First-principles data

| Crystal | Space group | System | Method | Remark | Result |
|---|---|---|---|---|---|
| alpha-AlF3(11-20) | - | reaction Al* + 3 F* + 3 HI(g) → Al vacancy + AlI3(g) + 3 HF(g) at a top Al atom (originally bonded to 5 F), 1.39 nm^2 surface supercell | rev-vdW-DF2//r2SCAN+rVV10 | r2SCAN+rVV10 missed its lab check on which materials etch | overall reaction energy per removed atom 4.53 eV |
| amorphous GaZnO_x (Ga/Zn = 1/1) | - | Ga atom (bonded to 4 O; 3.07 Å from the defect) at interstitial H (charge -1; as a hydroxyl; nearest metals Zn at 2.2 Å, Zn at 2.4 Å, Ga at 2.5 Å, Ga at 3.0 Å and Ga at 3.0 Å) | HSE06 on r2SCAN geometries | such values missed their lab check; a learned potential made the glass; metals trap two of the electrons; includes a lasting rearrangement of the glass | ⁷¹Ga quadrupole coupling constant (C_Q) -5.3 MHz |
| Zn7MgSe8 | F-43m | lithium at an interstitial site (Li_i), atomically ordered alloy | r2SCAN with HSE06 band edges | a lower state may be missing | q_max (stable charge states) 1 e; q_min (lowest stable charge state) 0.00 e |
| NH adsorbed on the Al(CH3)-precovered (5.3 nm⁻²), Al/Ni-terminated NiAl(110) surface | - | cell cross-section 0.94 nm^2 | RPBE//rev-vdW-DF2 | the same calculation in rev-vdW-DF2 missed its lab check on clean surfaces; an adsorbed state may be short-lived | E_form using NH3 gas and H2 gas as references 0.57 eV; ΔΔE_ads vs. clean surface (positive = weaker binding) 0.39 eV |
| HZO (HfZrO4) | Pc | fluorine–fluorine complex (F_O–F_O), polar orthorhombic phase, Hf and Zr in alternate (001) planes, charge -1, spin 1/2, on the O site with 1 Hf and 2 Zr at a mean 2.11 Å and the O site with 1 Hf and 2 Zr at a mean 2.11 Å, about C1 symmetry, nucleus: F with 1 Hf at 2.19 Å, 2 Zr at 2.20 to 2.34 Å and 1 O at 2.49 Å, part of the defect, 2.2 Å from the atom with the most spin | HSE | this charge is never the stable one; in a test radical the isotropic part was over 25% off the all-electron value | principal fluorine-19 hyperfine coupling closest to zero 17.3 MHz; middle-magnitude ¹⁹F HFC tensor principal component 17.8 MHz; largest-magnitude principal value of the ¹⁹F hyperfine tensor 113 MHz; core-polarization contribution to the isotropic ¹⁹F hyperfine constant -18.6 MHz |
| the reaction CH3CH2OH* → CH2CH2OH* + H* on Ru(0001) precovered with 11.8 F per nm² | - | 1.02 nm² cell | harmonic transition-state theory on optB88-vdW//rev-vdW-DF2 | the same calculation in rev-vdW-DF2 missed its lab check on clean surfaces' barriers; the barrier may be too high, as the path starts above the reactants' lowest state; any barrier to entering the layer is left out | decadic logarithm of the reactive sticking coefficient at 300 °C in the absence of blocking by the layer -6.9 |
| aluminum nitride (AlN) | - | phosphorus on the aluminum site (P_Al), spin-polarized, total moment 1 μB at charge state -3 and 0 μB at charge state -4 | DD-r2SCAN | one charge is never the lowest (negative U); an unsure charge correction; such barriers missed their lab check, and real ones can be far lower | E_b,n (classical, CC diagram, q = -3 before capture) 0.03 eV; Marcus activation energy for electron capture by the defect in charge state -3 0.02 eV |
| amorphous GaZnO_x (Ga/Zn = 2/1) | - | O atom (neighbours Ga at 1.81 Å (which has 4 O), Ga at 1.91 Å (5 O), Zn at 1.93 Å (4 O); 3.1 Å from the defect) at interstitial H (charge -1; as H on metal; nearest metals Ga at 1.6 Å, Zn at 1.8 Å, Zn at 3.0 Å, Ga at 3.4 Å and Ga at 3.4 Å) | LAK on r2SCAN geometries | such values missed their lab check; a learned potential made the glass; usually not the lowest form at this charge | NQCC C_Q for ¹⁷O 5.24 MHz; asymmetry parameter η of the electric field gradient tensor 0.54 |
| monoclinic ZrO2 | P21/c | C on O's site next to Nb on Zr's site, charge -1, on the O site with 4 Zr at 2.15 to 2.27 Å | r²SCAN | such values missed their lab check | initial-state ΔBE(O 1s) w.r.t. perfect crystal (one atom at r = 2.3 Å from defect center, 3rd highest value of 3 site types at this r) -0.19 eV; O 1s BE shift vs. defect-free bulk in the initial-state approximation (single atom 2.3 Å from the defect centre, 2nd highest in value of 3 environments at this distance) -0.12 eV; initial-state O 1s core-level binding-energy shift relative to the perfect crystal (single atom 2.3 Å from the defect center, highest value among 3 inequivalent sites at that distance) -0.02 eV; initial-state ΔBE(O 1s) vs. defect-free crystal (single atom at r = 2.6 Å from defect center) 0.01 eV; initial-state ΔBE(O 1s) vs. defect-free crystal (single atom at r = 2.7 Å from defect center) -0.10 eV; oxygen 1s initial-state core-level shift (CLS) in binding energy with respect to the pristine crystal, for the one atom with the lower value among 2 inequivalent types 3.2 Å from the center of the defect -0.25 eV |
| amorphous In-Ga-Zn oxide (In:Ga:Zn = 1:4:1) | - | Zn atom (bonded to 5 O; to 4 O without the defect; 2.61 Å from the defect) at an O vacancy (charge +2; the missing O was bonded to 1 Ga and 2 Zn; nearest metals Ga at 2.2 Å, Zn at 2.4 Å, Zn at 2.6 Å, Ga at 3.2 Å and Ga at 3.5 Å) | r²SCAN | not checked against measurements; a learned potential made the glass; includes a lasting rearrangement of the glass; without the cell's charged background, about 0.2 eV higher per unit of positive charge; with the core hole its sign may differ | initial-state chemical shift of the Zn 1s binding energy from its mean in the defect-free film 0.80 eV; Zn 1s binding energy shift without final-state effects, relative to the same atom in the absence of the defect 0.47 eV |
| reaction Mo(N(CH3)2)4* → Mo(N(CH3)2)3* + N(CH3)2* on Mo(110) precovered with 14.3 Zn per nm² | - | cell cross-section 1.75 nm^2 | rev-vdW-DF2 | this method missed its lab check on clean surfaces' barriers; DFT didn't follow the whole path; it binds differently on the clean surface | change in apparent activation energy relative to the clean surface, both measured from the gas phase 3.92 eV |
| Al2O3(0001) (α phase, clean surface) | - | surface O atom (bonded to 2 Al, and to C of the adsorbate; 0.2 Å above the adsorbate-free surface's top heavy atom) beside intact adsorbed COS, adsorbate coverage of 0.73 per nm² | r2SCAN ΔSCF on r2SCAN+rVV10 geometries | its lab check passed, but had no case like this | E_B(O 1s) (adsorbate-free surface E_vac = 0, calibrated to one experimental line) 538.20 eV; O 1s chemical shift referenced to the substrate's own O 1s line 2.86 eV; O 1s initial-state shift vs. the substrate line 2.69 eV; final-state term of ΔE_B(O 1s) relative to the substrate peak 0.17 eV |
| missing Si atom near the interface of SiO2 on the polar faces of 4H-SiC | - | 0.7 Å from the SiO2/4H-SiC(0001) Si-face interface (interface 1), on the 4H-SiC side | HISS | one site in one model; one charge is only metastable; the same calculation in HSE06 missed its lab check | E_t − E_v (-3/-4), 4H-SiC 3.98 eV |
| isolated slab with 8 metal-atom layers built from bulk antipolar Pbca HfO2 in the (210) orientation | - | 3 adsorbed H2O per face per 73 Å² surface unit cell, indices based on a 10.0 × 5.2 × 5.0 Å unit cell | r2SCAN+rVV10 | not checked against measurements; sensitive to the arrangement of H; the k-mesh can miss a band edge | mean electron affinity χ of the two faces, referenced to the bulk conduction band minimum 1.83 eV |
| adsorbate-free GaN(10-10) | - | band of the antisymmetric N-C stretch of CH3 bonded to N (mixed with the rock of CH3 bonded to N; the higher in wavenumber of 2 such; 2 modes per cell) at the reacting site after the step Hf(NMe2)4 → Hf(NMe2)3* + NMe2*, supercell cross-section 1.0 nm² | GGA-PBEsol | not checked against measurements; the product may have lower forms | IR intensity per cell from the dynamic dipole normal to the surface 0.4 km/mol |
| gold (Au) | - | substitutional zirconium dopant (Zr_Au) | r²SCAN | the same calculation in PBEsol missed its lab check | isotropic elastic dipole (positive for lattice expansion) 3.5 eV |
| hydroxylated bixbyite In2O3(111) (3.4 bridging OH per nm²) with adsorbed B2H6 | - | 0.56 intact molecules per nm² | r2SCAN+rVV10 | at best metastable, as a reacted form is lower in r2SCAN+rVV10 | net QTAIM charge of the adsorbate 0.00 e; VL shift upon adsorption -0.04 eV |
| interstitial H atom near the interface of a GeO2 layer on Ge(001) | - | site in a-GeO2 at 0.3 Å from interface no. 1, bound to 1 O in the +1 state and to 1 Ge in the -1 state | HSE | one site in one model; includes a wider rearrangement of the stack; this method missed its lab check; includes rebonding | ΔQ between the relaxed geometries of charge states +1 and -1 17.2 amu^½ Å |
| α-quartz SiO2(0001) with 9.7 × 10¹⁴ F atoms/cm² | - | etch step (*O)SiF3 + CH3F(g) → *OCH3 + SiF4(g) (CH3F breaking the last Si-O back bond; once the site has reacted with 1 HF), supercell cross-section 1.44 nm² | RPBE//r2SCAN+rVV10 | r2SCAN+rVV10 missed its lab check on barriers; a barrierless path may exist; a higher saddle may lie on the way; other bonds change too; the saddle covers only a later part of the step | energy barrier from the adsorbed reactants to the transition state 3.93 eV; transition state energy E_TS referenced to the free reactants 3.97 eV; overall activation barrier including desorption (largest uphill energy difference from any state to a later one) 3.97 eV |
| zinc blende GaN co-doped with 12.5% Li and 25% Si on the cation sites | - | stress-free, Ga30Si12Li6N48 SQS supercell, one configuration | HSE06 on r2SCAN+rVV10 geometries | this method missed its lab check | calculated bandgap energy (counting any defect levels) 2.20 eV |
| amorphous Si3N4 surface with 4.3 NH2 and 4.3 NH groups per nm² | - | C atom (bonded to 3 H and N; C-N 1.45 Å; one of 7 alike) of intact adsorbed Zr(NMe2)4, adsorbate coverage of 0.86 per nm² | HSE06 ΔSCF on r2SCAN+rVV10 geometries | not checked against measurements; one small patch, and a learned potential made the glass; the surface is metastable, as it has a lower form; partly dissociated, with a bond stretched by over 18%; a bond of the surface opens | C 1s core-level binding-energy shift relative to C bonded to 3 H and N in gaseous Zr(NMe2)4, averaged over 8 such atoms -0.76 eV |
| shorted metal-ferroelectric-metal structure of Pca2_1 HfO2(001) with Mo(110) as top and bottom electrodes | - | 8 cation planes thick, bcc Mo strained to fit the film, abrupt single-domain model, polarization counted from cubic fluorite, with 1/2 O added for each outermost cation at its top interface, polarized away from the top interface | RPBE on r2SCAN+rVV10 geometries | not checked against measurements | normal component of the electric field within the film (negative if directed against the polarisation) 3.4 MV/cm |
| Ir(111), with a quarter layer of O in fcc hollows (2×2) | - | Co atom (bonded to 3 C and N, and to 2 Ir of the surface) of intact adsorbed Co(CO)3(NO), coverage 0.98 per nm² | RPBE ΔSCF on r2SCAN+rVV10 geometries | its lab check passed, but had no case like this; partly dissociated, with a bond stretched by over 18%; its calibration, in a metal, may not carry over; at best metastable, as a reacted form is lower; less sure for a transition metal in a compound | binding energy of the Co 2p3/2 photoemission line (zero at the Fermi level, calibrated using one measured line) 779.47 eV |
| clean Ni(111) | - | ordered monolayer of the thiol C11H22S (R-SH → RS* + ½ H2, R = undec-10-enyl), coverage 5.5 molecules nm⁻², 2 per surface cell | rev-vdW-DF2 | not checked against measurements | energy change per molecule on reaction of the gas with the uncoated surface (negative if energy is released) -2.50 eV; areal reaction energy ΔE/A (uncoated surface and gas as reference, ΔE < 0 favorable) -13.7 eV/nm²; bare-surface work function Φ_0 5.37 eV |
| reaction HfCpNCl2* → HfCpCl2* + N* on Hf/N-terminated HfN(100) | - | - | harmonic transition-state theory on rev-vdW-DF2 | this method missed its lab check on barriers; the saddle has no imaginary mode on a rigid slab | log10(k_f/s⁻¹) at 200 °C -8.5; log10(k_f/s⁻¹) at 300 °C -4.8; log10(k_f/s⁻¹) at 400 °C -2.3; base-10 logarithm of the per-site reverse rate constant in s⁻¹ at 300 °C and unit coverages 10.8 |
| the reaction Rh(acac)(CO)2* → Rh(CO)2* + acac* on Rh(211) precovered with 4.5 Si per nm² | - | 1.78 nm² cell, acac: acetylacetonate | harmonic transition-state theory on optB88-vdW//rev-vdW-DF2 | the same calculation in rev-vdW-DF2 missed its lab check on clean surfaces' barriers; the saddle has no imaginary mode on a rigid slab; an earlier saddle may be higher; may be too fast, as any rise to the separated fragments isn't counted | log10(k_f/s⁻¹) at 200 °C 6.5; log10(k_f/s⁻¹) at 300 °C 7.5; log10(k_f/s⁻¹) at 400 °C 8.3; log10 γ at 300 °C, γ = reaction probability per gas-surface collision 0.0 |
| Hf(MeCp)(CH3) adsorbed on Si-terminated HfSi(210) (axes b < c < a) | - | - | rev-vdW-DF2 | - | smallest bond length between Hf of the adsorbate and Si of the surface 2.56 Å; shortest Hf_ads–Hf_surf distance 3.08 Å; smallest bond length between C of the adsorbate and Hf of the surface 2.51 Å; smallest bond length between H of the adsorbate and Hf of the surface 2.24 Å; longest intra-adsorbate Hf-C bond length 2.52 Å; longest intra-adsorbate C-C bond length 1.50 Å |
| rutile SnO2 | P42/mnm | Al on Sn's site next to Sb on Sn's site, charge +1, spin 1/2, about C1 symmetry, nucleus: Sn with 6 O at 2.03 to 2.22 Å, 2.22 Å from the atom with the most spin, the higher in isotropic coupling's size of 2 such | r2SCAN on HSE06 geometries | the isotropic part lacks core polarization | a_iso(¹¹⁹Sn) 123 MHz; anisotropic ¹¹⁹Sn hyperfine coupling constant b (A∥ = a + 2b) 5.99 MHz |
| splitting of an adsorbed SiH2SiH2 molecule into 2 SiH2 adspecies on Co/Si-terminated CoSi2(110) | - | - | RPBE//rev-vdW-DF2 | the saddle has no imaginary mode on a rigid slab; the barrier may be far too high, as the path may not begin at the reactant's lowest pose | intrinsic activation energy of the surface step, from the adsorbed reactant 0.93 eV |
| aqueous cleavage of the Si-Ge bond of SiH-Ge at a corner of a ten-atom cage cut from silicon and capped with H, as on a (111) face, with Si elsewhere (a cluster model of SiGe) by F⁻ | - | with 3 extra explicit water molecules and 1 M etchant, via an associative route | LC-ωPBE-D3(BJ)/SMD//B3LYP-D4 | this method missed its lab check | free energy of the product complex with respect to the isolated reactants at 25 °C 27.3 kJ mol⁻¹ |
| AlGaSb2 | P-4m2 | sodium at an interstitial site (Na_i), chemically ordered alloy, growth conditions giving the lowest formation energy, Δμ(Na) = -0.78 eV with respect to elemental Na | r2SCAN+rVV10 with HSE06 band edges | a lower state may be missing; not checked against measurements | formation energy E_f of the defect with charge +1 for a Fermi level at the top of the valence band 0.23 eV; formation energy with the Fermi level at midgap 0.77 eV |
| (-111) HfF4 | - | reaction Hf* + 4 F* + 2 HNMe2(g) → Hf vacancy + HfF2(NMe2)2(g) + 2 HF(g) at a top Hf atom (originally bonded to 6 F), 1.78 nm^2 surface supercell | ωB97M-V//r2SCAN+rVV10 | r2SCAN+rVV10 missed its lab check on which materials etch | overall reaction energy per removed atom 5.20 eV |